[r2SCAN+rVV10] clean GaN(10-10) surface with an adsorbed Bi_2 cluster, lowest flat-lying form: shortest Bi-Bi distance within the cluster = 3.08 Å, shortest distance to a surface N atom = 2.30 Å, net Bader charge on the cluster = 0.57 e, net Hirshfeld spin moment on the cluster = 0.0 μB, adhesion energy against the free cluster frozen in this shape (positive if bound) = 3.74 eV
[RPBE//rev-vdW-DF2] CH2CH_ad on the RhAl(110) facet terminated by both Al and Rh in the presence of 15.8 preadsorbed aluminum atoms per nm², 1.01 nm² cell (remark: the same calculation in rev-vdW-DF2 missed its lab check on clean surfaces; the surface itself rearranges): formation energy (against CH4(g) and H2(g)) = 2.83 eV, change in adsorption energy from the clean surface (positive if weaker) = 0.09 eV
[r2SCAN molecular dynamics] initially bare Al(110), then modified (added Cl: 4.4 per nm²), recoil ejection of Cl from the surface, kick along the outward normal to the Cl atom, which has 1 Cl-Al bond to the surface and is outermost, 0.90 nm² cell at 0 K, one trajectory after a recoil of 4.973 eV: greatest force pulling the Cl back = 2.20 eV/Å, rise of the Cl at the greatest force = 0.51 Å, angle of its flight from the normal (as the Cl comes clear) = 0 degrees, kinetic energy of its lateral motion (as the Cl comes clear) = 0.00 eV, kinetic energy of the slab (as the Cl comes clear) = 0.07 eV, largest displacement in the slab (as the Cl comes clear) = 1.01 Å
[optB88-vdW//rev-vdW-DF2] reaction NiCp(NO)* + H* → Ni(NO)* + CpH* on Ni/Si-terminated NiSi(111) precovered with 2.6 H per nm², 1.16 nm² cell (remark: the same calculation in rev-vdW-DF2 missed its lab check on clean surfaces' barriers; the layer rearranges into a higher form than its reference, and a lower one may exist; a lower path, on which other bonds change too, may exist; only an estimate, as no saddle converged; further bonds break past the saddle): activation barrier from the separately adsorbed reactants = 2.04 eV
[HSE06 on r2SCAN geometries] heavily cadmium-doped AlAs (F-43m, 1.4×10²¹ dopant atoms/cm³ on 6.25% of the aluminum sites), periodic array of neutral dopants, at the undoped r2SCAN lattice, no spin-orbit coupling (remark: not checked against measurements): number of free holes per dopant = 1, calculated band gap of the undoped host = 2.085 eV
[r2SCAN+rVV10] 4-atom Pd nucleus on a substrate-free MoS2 monolayer with one S vacancy for every 16 top S sites, lowest form found, unreacted with the surface (remark: this method missed its lab check; this method wrongly makes the bulk metal magnetic; the flat form isn't level): energy per atom relative to the bulk metal = 1.08 eV
[DFT-r2SCAN] non-crystalline Ga-Zn oxide of metal composition Ga:Zn = 1:2, Zn atom (bonded to 4 O; 3.75 Å from the defect) at an O vacancy holding one H (charge +1; as H on metal; the missing O was bonded to 1 Ga and 2 Zn; nearest metals Ga at 1.7 Å, Zn at 1.9 Å, Zn at 3.3 Å, Zn at 3.3 Å and Ga at 3.3 Å) (remark: such values missed their lab check; a learned potential made the glass): quadrupole coupling C_Q of ⁶⁷Zn = 30.1 MHz, field-gradient asymmetry η = 0.44
[DFT-r2SCAN] ZnO, In–Ag complex (In_Zn–Ag_Zn), in its lowest form at each charge (remark: its two charges lie on unlike sites or axes; not checked against measurements): transition level above valence band (+1/0) = 0.14 eV, pressure coefficient of the transition level's height above the valence band (+1/0) = -4 meV/GPa, pressure coefficient of the transition level's depth below the conduction band (+1/0) = 14 meV/GPa
[optB88-vdW//rev-vdW-DF2] reaction AlBrI* → AlI* + Br* on Al-terminated D023-ZrAl3(110) (remark: this method puts whole depositions too far uphill): reaction energy (each species adsorbed separately) = 0.10 eV
[HSE06 ΔSCF on r2SCAN+rVV10 geometries] clean monoclinic HfO2(001) surface, Ga atom (bonded to 3 C, and to O of the surface) of intact adsorbed GaMe3, coverage 0.95 per nm² (remark: not checked against measurements; the surface is metastable, as it has a lower form): core-level Ga 2p3/2 binding-energy shift (relative to Ga bonded to 3 C in gaseous GaMe3) = -1.02 eV
[DFT-r2SCAN] S substituting for Ni at the coincidence interface of Si-terminated NiSi2(111) with O-terminated α-quartz SiO2(0001), most stable site, one solute atom per 0.88 nm², matched at 7:4 surface cells, rotated by 19.1°, SiO2 strained by 2.4% and 2.4% (remark: an idealized interface, with no sites tried inside the SiO2; the partner has distorted): shortest S-Si distance from the solute = 2.17 Å, shortest S-O distance from the solute = 2.75 Å, Bader charge of the S solute = -1.36 e, Voronoi volume of the S solute = 18.0 Å³
[binary-encounter-Bethe (BEB) theory on G0W0 levels//ωB97X-D3(BJ)] gaseous SnF4, name: tin tetrafluoride (remark: this method missed its lab check): peak total electron-impact ionization cross section = 7.44 Å²
[r2SCAN+rVV10//rev-vdW-DF2] CH3CH2I on CO-precovered Mo(110) (10.7 CO/nm²), 1.12 nm² cell (remark: the same calculation in rev-vdW-DF2 missed its lab check on clean surfaces): adsorption energy (negative if bound) = -0.66 eV, change in adsorption energy from the clean surface (positive if weaker) = 0.89 eV
[DFT-r2SCAN] a-InGaZnO (In:Ga:Zn = 3:2:1), O atom (bonded to 2 In and 2 Zn; to 3 In and 2 Zn without the defect; 3.05 Å from the defect) at an O vacancy (charge +2; the missing O was bonded to 3 In and 1 Zn; nearest metals In at 2.3 Å, In at 2.3 Å, Zn at 2.5 Å, In at 2.5 Å and Ga at 3.4 Å) (remark: such values missed their lab check; a learned potential made the glass; includes a lasting rearrangement of the glass): quadrupole coupling C_Q of ¹⁷O = -3.79 MHz, field-gradient asymmetry η = 0.65
[RPBE//rev-vdW-DF2] Si2H6* dissociation to SiH3SiH2* + H* on the (10-12) face of Si-terminated NbSi2 carrying 7.8 CH3O per nm², 1.53 nm² cell (remark: the surface itself rearranges; an adsorbed state may be short-lived; it may split as it lands; the barrier may be far too high, as the top wasn't joined to the reactant; no saddle, as the path falls straight to the products; the reactant is unbound in this method, so this means little): energy of the proposed path's top above the adsorbed reactant = 2.06 eV
[rev-vdW-DF2] surface reaction SiCl2OCH3* → SiClOCH3* + Cl* over ZrSi2(021), Si-terminated, axes c < a < b (remark: this method missed its lab check): activation barrier from the adsorbed reactant = 0.78 eV
[LAK on r2SCAN geometries] non-crystalline In-Zn oxide of metal composition In:Zn = 2:1, Zn atom (bonded to 5 O at 1.98 to 2.12 Å), defect-free, quenched sample 5 (remark: such values missed their lab check; a learned potential made the glass): quadrupole coupling C_Q of ⁶⁷Zn = 8.3 MHz
[r2SCAN+rVV10//rev-vdW-DF2] the reaction Rh(cod)(Cp)* → Rh(cyclo[CH2CH2CHCHCH2CHCHCH])(Cp)* + H* on Rh(211) precovered with 7.9 NH per nm², 1.78 nm² cell, cod: 1,5-cyclooctadiene (remark: the same calculation in rev-vdW-DF2 missed its lab check on clean surfaces' barriers; the slab's lower magnetic state isn't used): activation barrier from the adsorbed reactant = 1.19 eV
[RPBE] W_1 on Ag(100) (remark: the same calculation in r2SCAN+rVV10 missed its lab check on metal adatoms): adsorption energy from the free atom (negative if bound) = -2.184 eV
[transition-state theory on HSE06-D3(BJ)//r2SCAN+rVV10 with a ωB97M-V cluster correction] β-Si3N4(0001) surface with 6.0 NH2 groups and 6.0 NH groups per nm², etch step (*N)2(*NH)SiBr + HF(g) → (*N)2(*NH)SiF + HBr(g) (HF replacing Br), 1.50 nm² cell (remark: r2SCAN+rVV10 missed its lab check on barriers): log10 of the rate constant of crossing the barrier in s⁻¹ (from the adsorbed state, 25 °C) = -15.7, log10 of the rate constant of crossing the barrier in s⁻¹ (from the adsorbed state, 250 °C) = -3.1, log10 of the rate constant of crossing the barrier in s⁻¹ (from the adsorbed state, 600 °C) = 3.6
[DFT-r2SCAN] BN (F-43m), interstitial N, net spin 2 μB at charge +1 and 1 μB at charge 0: mass-weighted displacement ΔQ between the charge states (+1/0) = 0.66 amu^½ Å, largest displacement of an atom between the charge states (+1/0) = 0.07 Å
[transition-state theory with Eckart tunneling on PBE0-D3(BJ)//ωB97X-D3(BJ)] the gas-phase protolysis Ti(N(CH3)2)4 + H2O2 → Ti(N(CH3)2)3(OOH) + HN(CH3)2 (remark: the same calculation in ωB97M-V missed its lab check on rates; part of the path wasn't followed, so the barrier may be higher; overstated, as the saddle lies below the reactants): log10 of the rate constant in cm³ molecule⁻¹ s⁻¹ (100 °C, high-pressure limit) = -12.8, log10 of the rate constant in cm³ molecule⁻¹ s⁻¹ (200 °C, high-pressure limit) = -13.3, log10 of the rate constant in cm³ molecule⁻¹ s⁻¹ (300 °C, high-pressure limit) = -13.6, log10 of the rate constant in cm³ molecule⁻¹ s⁻¹ (400 °C, high-pressure limit) = -13.7
[RPBE//r2SCAN+rVV10] O-covered (5.1 per nm²) rearranged C54-TiSi2(001), starting from the bare surface, removal of one surface atom as TiO2(g), 1.57 nm² cell (remark: not checked against measurements; a rebuilt layer, which a real surface needn't reach; an upper bound): removal energy (at the easiest site found, with any ligands taken from the surface) = 5.50 eV
[collision-limit rate theory on PW6B95-D3(BJ)//ωB97X-D3(BJ)] homogeneous gas-phase protolytic reaction between Nb(OH)3F2 and H2O producing Nb(OH)4F and HF (remark: the same calculation in ωB97M-V missed its lab check on rates; no saddle was found, and the real rate may be far lower): log10 of an upper bound on the rate constant in cm³ molecule⁻¹ s⁻¹ (100 °C, high-pressure limit) = -15.3, log10 of an upper bound on the rate constant in cm³ molecule⁻¹ s⁻¹ (200 °C, high-pressure limit) = -14.1, log10 of an upper bound on the rate constant in cm³ molecule⁻¹ s⁻¹ (300 °C, high-pressure limit) = -13.3, log10 of an upper bound on the rate constant in cm³ molecule⁻¹ s⁻¹ (400 °C, high-pressure limit) = -12.7